Simulation summary

At the a mean-field microkinetic model on r2SCAN+rVV10//rev-vdW-DF2 (worse than guessing on published processes) level, the Rh(CH2CHCH2)(CO)2/HCOOH thermal ALD process for Rh on Rh(211) (doses: 10 Pa for 2 s then 100 Pa for 10 s, with 5 s purges) (remark: this model missed its lab check; every site acts as a step edge in the model; the precursor already loosens a ligand as it lands; the model has no sink for the precursor's carbon, so any that stays limits growth; the slab's lower magnetic state isn't used; no growth of Rh, with solid C favoured; that may be false, as this functional puts deposition too far uphill) shows a net areal density of Rh atoms added per cycle at 100 °C of 0.00 atoms/nm².